Calculated properties

Within r²SCAN+rVV10, an isolated Au atom on suspended defect-free single-layer 2H-WSe₂, strained 6% biaxially in tension (at the saddle point for penetration through the sheet) is found to have a distance from the sheet's mid-plane of 1.09 Å, a Bader charge of Au of -0.28 e, a Hirshfeld moment of Au of 0.04 μB, a net spin moment of 1 μB, a shortest Au-Se distance of 2.44 Å and a shortest Au-W distance of 2.61 Å.

WO₂Cl₂ + H₂ → WH(O)(OH)Cl₂ (addition, gas phase) was studied in PBE0-D3(BJ)//ωB97X-D3(BJ) (remark: not checked against measurements), where its activation enthalpy at 298 K (from separated reactants, singlet path) equals 139.1 kJ/mol.

Within rev-vdW-DF2, Al(Me-amd)I adsorbed on Al/Ni-terminated NiAl(110) (Me-amd: N,N'-dimethylacetamidinate) (remark: this method missed its lab check) is found to have a formation energy (against Al(s), CH4(g), NH3(g), HI(g) and H2(g)) of 0.69 eV.

atomic O adsorbed on hydroxylated tetragonal SrTiO3(001), SrO-ended, with 3.3 OH that bridge two Sr and 3.3 lattice OH per nm² (surface concentration 0.83E14 cm-2) was studied in r²SCAN+rVV10 (remark: the real surface's reconstruction is left out; the surface is metastable, as it has a lower form; a bond of the surface opens), where its deformation energy of the surface equals 0.77 eV, its interaction energy of the deformed adsorbate and surface equals -3.39 eV, its nonlocal dispersion term of the adsorption energy equals -0.08 eV, its zero-point energy change on adsorption equals 0.07 eV and its highest harmonic wavenumber of the adsorbate equals 900 cm-1.

gaseous RhF (name: rhodium monofluoride) was studied in B2GP-PLYP-D3(BJ)//ωB97X-D3(BJ) (remark: not checked against measurements; a ground state's spin is unsure; not a one-electron transition, so may not be a spectrum's first strong band), where its anion vertical detachment energy equals 1.36 eV.

Within PBEsol, polar o-Hf₀.₅Zr₀.₅O₂ with 6.25% of the cations replaced by La and 1.56% of the O sites left vacant as compensation (ε = 0% (biaxial), (111) film, Hf₁₅Zr₁₅La₂O₆₃ SQS supercell, uniform P reversal along the tetragonal-mediated path) (remark: the same calculation in r2SCAN+rVV10 missed its lab check; the tetragonal structure is distorted; real films switch at far lower fields) is found to have an intrinsic coercive field from the path's steepest slope (forward) of 17.2 MV/cm and an intrinsic coercive field from the path's steepest slope (backward) of 11.3 MV/cm.

a free-standing (011) film of 8 cation layers cut from polar orthorhombic (Pca21) ZrO2 (polar axis c, with 1 × (O replaced by 2 Cl) on each face per 38 Å² cell, faces named by its polarization as cut) was studied in r²SCAN+rVV10 (remark: not checked against measurements; the film left that phase as it relaxed, and what it became depends on the search; rough, as the bare film leaves this phase), where its energy change from the bare film (per O replaced by 2 Cl, taking up HCl and giving off H2O, negative if favorable) equals -1.923 eV.

the aqueous cleavage of the Si-N bond of Si(OH)3-NH2 (a cluster model of silicon nitride) by OH⁻ (3 further explicit waters, etchant at 1 mol/L, associative path) was studied in r²SCAN-D4/SMD//B3LYP-D4 (remark: this method missed its lab check; ωB97M-V's Si-N barriers are far below those from measured etch rates), where its Gibbs energy barrier at 25 °C (largest rise from the reactants or any minimum reached first) equals 50.9 kJ/mol and its log10 of the Eyring rate per bond in s⁻¹ (25 °C, 1 mol/L of etchant) equals 3.9.

Within B3LYP-D4/C-PCM with no outer waters, [MgCl(OH)(H₂O)₄](aq) (octahedral coordination, spin singlet) is found to have a O-H bond length of the most positive H of 0.970 Å, a zero-point energy of 286.6 kJ/mol and a coordination number of Mg of 6.

An oxygen-site vacancy (V_O) in hafnium orthosilicate (HfSiO₄) (I4₁/amd, #141) (total magnetization (μB): 0 for q = 0, 1 for q = -1) was studied in DD-r²SCAN (remark: one charge is never the lowest (negative U)), where its mass-weighted displacement ΔQ between the charge states (0/-1) equals 6.07 amu^½ Å and its largest displacement of an atom between the charge states (0/-1) equals 0.42 Å.

the gas-phase ligand exchange WOCl4 + SiH(CH3)3 → WH(O)Cl3 + SiCl(CH3)3 was studied in PBE0-D3(BJ)//ωB97X-D3(BJ) (remark: not checked against measurements), where its reaction enthalpy at 298 K equals -36.8 kJ/mol.

the gas-phase dissociative ionization e⁻ + GaH2(NHMe) → GaH(NHMe)⁺ + H + 2 e⁻ was studied in B2GP-PLYP-D3(BJ)//ωB97X-D3(BJ) (remark: not checked against measurements), where its thermochemical threshold energy at 0 K equals 10.02 eV.